compound & symmetry & case & functional & remark & result \\
\hline
cubic C (carbon) & No. 227 & substitutional molybdenum atom, total magnetic moment 0 μB for q = +2 and 1 μB for q = +1 & DD-r2SCAN & such barriers missed their lab check, and real ones can be far lower & classical hole trapping barrier from configuration-coordinate potential energy curves, defect charge +1 before capture 0.32 eV; Marcus hole-capture barrier, q = +1 0.15 eV \\
monoclinic InGaZnO4 (IGZO) & No. 10 & oxygen-site vacancy, cation-ordered structure, O site coordinated by 3 In + 1 Zn, average distance 2.12 Å, total magnetic moment 1 μB for q = +1 and 0 μB for q = 0, metastable configuration for q = 0 & HISS & one charge is never the lowest (negative U); one vibration describes it poorly; such barriers missed their lab check, and real ones can be far lower & classical thermal barrier for electron capture from the 1D configuration-coordinate model, starting charge state +1 0.01 eV; Marcus activation energy for electron capture by the defect in charge state +1 0.02 eV; classical hole trapping barrier from configuration-coordinate potential energy curves, defect charge 0 before capture 0.84 eV; Marcus hole-capture barrier, q = 0 0.82 eV \\
beta-silicon nitride & - & iron atom occupying a silicon lattice site, total magnetic moment 5 μB for q = -1 and 4 μB for q = -2 & HISS & such barriers missed their lab check, and real ones can be far lower & classical thermal barrier for electron capture from the 1D configuration-coordinate model, starting charge state -1 1.80 eV; Marcus activation energy for electron capture by the defect in charge state -1 1.56 eV \\
monoclinic zirconium oxide & No. 14 & rhenium atom occupying a zirconium lattice site, total magnetic moment 2 μB for q = +1 and 3 μB for q = 0 & r2SCAN & a lower electronic state was found; the host also self-traps holes; from an extrapolated curve; such barriers missed their lab check, and real ones can be far lower & classical hole trapping barrier from configuration-coordinate potential energy curves, defect charge 0 before capture 0.38 eV \\